DFT results

D022 VPd3 (space group I4/mmm), Ag substituting for Pd (site 1 of 2), 1 in 24
functional: DFT-r2SCAN
remark: doubtful
total spin moment per cell: 9.464 Bohr magnetons

trigonal RaCo2F6 (radium cobalt fluoride) (space group No. 162), V_Co⁰, 27-atom supercell
functional: DFT-PBEsol
total spin moment per cell: 17 Bohr magnetons
largest atomic spin magnetic moment: 2.867 Bohr magnetons